Ti4CoIr (F-43m)
functional: r2SCAN
magnetic moment per atom: 0.00 μ_B/atom

NiPtGeO5 (Pnnm)
functional: r2SCAN+U
magnetic moment per atom: 0.00 μ_B/atom

CoInSn2 (I4/mmm)
functional: r2SCAN
magnetic moment per atom: 0.00 μ_B/atom

Ti6Nb3Mn12AlSn2 (P-3m1)
functional: r2SCAN
remark: the magnetic order is undecided
magnetic moment per atom: 0.54 μ_B/atom

CuSnP (P63mc)
functional: r2SCAN+rVV10
magnetic moment per atom: 0.00 μ_B/atom

Cu2RuO3 (Pnna)
functional: r2SCAN
magnetic moment per atom: 0.00 μ_B/atom

K5GeO3(NH)(NH2) (P-1)
functional: r2SCAN
magnetic moment per atom: 0.00 μ_B/atom

CuSc2Te2F4 (Pmma)
functional: r2SCAN
magnetic moment per atom: 0.00 μ_B/atom